Within PBEsol, neutral antisite Al on the Sb sublattice (Al_Sb) (next to 4 Ga) in ordered Ga₀.₄Al₀.₆As₀.₆Sb₀.₄ (P1) (30 atoms per supercell) is found to have an average displacement of first-nearest-neighbor atoms away from the defect site of -0.125 Å and a maximum host-atom displacement Δr_max of 0.153 Å.
A 2D sheet of BiSbSe₂Te (R3m) (2 ML) was studied in r2SCAN+D3(BJ) (remark: doubtful), where its ionization potential equals 5.48 eV.
A 2D sheet of 1T-hafnium disulphide (3 ML) was studied in PBE+D3(BJ), where its ionization potential equals 6.30 eV.
Within HSEsol, a neutral Th monovacancy (V_Th) in Th₂CeO₆ (Immm) (36 atoms per supercell) is found to have a calculated largest energy gap near the Fermi level of 2.150 eV, a calculated HOMO-LUMO gap of 0.000 eV, a total spin magnetic moment of the cell of 4 μB and a largest local spin magnetic moment μ_spin of 0.513 μB.
Within PBEsol, the (001) surface of ThPd (Pnma) (d_slab = 14.5 Å) is found to have a surface energy per unit area of 1.56 J/m².
Within r2SCAN+D3(BJ)-ATM, a 2D sheet of Pt₃S₂Se₄ (C2/m) (2 ML) is found to have a calculated electronic band gap of 0.95 eV.
Within PBEsol, a S dopant on a N site (S_N) (site 5 of 8) in GeSi₂N₄ (Pm) (dopant: S, 12.5%) is found to have an a-axis lattice constant of 7.766 Å, a unit-cell edge length b of 3.043 Å, a cell parameter along the c axis of 8.312 Å, an average distance from the dopant site to its 3 nearest neighbors of 2.172 Å and a ΔV/V (per-atom volumes) of 10.05 %.
Within r2SCAN, the (001) surface of lautite (CuAsS) (Pnma) (d_slab = 8.0 Å) (remark: doubtful: it includes the strain energy of another functional's geometry) is found to have a surface energy per unit area of 1.08 J/m².
Na₂BiNbO₆ (Fm3̄m) was studied in PBEsol (remark: doubtful), where its direction-averaged hole mass m_h (harmonic mean) equals 1.534 m₀.
MgHg₂Te₃ (I4̄m2) was studied in r2SCAN, where its atomic volume equals 34.9 Å³ per atom.
Within PBE, a slab model of the (110) surface of HfVO₄ (approximately 7 Å in thickness, {100}-oriented in the parent tetragonal frame, sulfur in place of the outermost oxygen) is found to have a net spin moment of 0.17 μB/atom.
Within PET-MAD-S 1.6 (machine-learned potential), Cs₂SrPbF₆ (Fm3̄m) is found to have a Debye temperature Θ_D from the average sound velocity of 229.8 K.
Within SevenNet-l3i5 (machine-learned potential), HfZr2SnO8 (I-4) is found to have a highest zone-center phonon frequency of the computed cell of 689.4 cm⁻¹.
A neutral Br vacancy in vacancy-ordered double perovskite Cs2SnBr6 (Fm-3m) (36-atom cell, from the pure elements) was studied in PBEsol, where its ΔE_f equals 1.59 eV.
Within PBEsol, ordered Hf₀.₅Zr₀.₅O₂ (P2₁/m) is found to have a calculated largest energy gap near the Fermi level of 4.243 eV and a calculated HOMO-LUMO gap of 4.243 eV.
Nb6Si2CN3 (Amm2) was studied in PET-MAD-S 1.6 (machine-learned potential), where its ΔE_f equals -0.56 eV atom⁻¹.
Within vdW-DF-cx, a neutral In monovacancy (V_In) in zinc-blende indium(III) nitride (32 atoms per supercell) is found to have a total spin magnetic moment of the cell of 3.074 μB and a largest local spin magnetic moment μ_spin of 0.640 μB.
PtPdNi₂Ge₄ (Pm) was studied in SCAN, where its calculated electronic band gap equals 0.00 eV.
Neutral antisite As on the Al sublattice (As_Al) in ordered Ga₀.₅Al₀.₅P₀.₅As₀.₅ (R3m) (28 atoms per supercell) was studied in HSE06@PBE, where its calculated largest energy gap near the Fermi level equals 1.151 eV and its calculated HOMO-LUMO gap equals 0.691 eV.
ordered Hf₀.₅Ti₀.₅C (R3̄m) was studied in PBEsol, where its density of states N(E) averaged over approximately E_F ± 0.4 eV equals 0.159 states/eV per atom.
A neutral Sb monovacancy (V_Sb) (next to 3 Ga and 1 In) in In₂GaSbAs₂ (P3m1) (36 atoms per supercell) was studied in r2SCAN+rVV10 (remark: doubtful), where its total spin magnetic moment of the cell equals 1 μB.
Within PBEsol, SrHfTaNbO₈ (Cm) is found to have an atomic volume of 13.8 Å³ per atom.
Within PBE, the (11-20) surface of LaCo2Ge (R-3m) (4.0 Å film) is found to have an electron work function of 3.35 eV.
The (112̄0) surface of NaAlSSe (R3m) (d_slab = 16.2 Å) was studied in PBE, where its ionization potential equals 4.87 eV.
Within PBEsol, a neutral Re monovacancy (V_Re) in ordered NaReAs₀.₅P₀.₅ (P4mm) (24-atom supercell at +3% equibiaxial strain parallel to (001), pure elements as reservoirs) (remark: doubtful: it includes the strain energy of another functional's geometry) is found to have a ΔE_f of -0.21 eV.
Within r2SCAN, ordered Zr₀.₂₅Ti₀.₇₅MoSi₂ (C2) is found to have a density of states N(E) averaged over approximately E_F ± 0.4 eV of 0.553 states/eV per atom.
SnSi (P1) was studied in PBEsol, where its mass density equals 5.135 g cm⁻³, its ⟨d_NN⟩ equals 2.490 Å, its a-axis lattice constant equals 6.141 Å, its unit-cell edge length b equals 6.312 Å, its cell parameter along the c axis equals 6.312 Å and its Si–neighbour distance averaged over the 4 closest atoms equals 2.561 Å.
TiVSiGe (Pmm2) was studied in r2SCAN, where its density of states N(E) averaged over approximately E_F ± 0.4 eV equals 0.589 states/eV per atom.
The (101̄0) surface of MnBi (manganese bismuthide) (P6₃/mmc) (d_slab = 11.2 Å) was studied in PBE, where its electron work function equals 4.28 eV.
Within AM05, the (0001) surface of D019 WCo₃ (d_slab = 6.1 Å) is found to have a net spin moment of 0.39 μB/atom.
The (112̄0) surface of ordered Cd₀.₂Zn₀.₈Se₀.₆Te₀.₄ (R3m) (d_slab = 8.3 Å) was studied in PET-OMAD-S+D3(BJ) (machine-learned potential), where its surface energy per unit area equals 0.49 J/m².
Within HSE06@PBE, the (11-20) surface of ferroelectric LiNbO3 (R3c) (10.3 Å film) is found to have an ionization potential of 8.16 eV.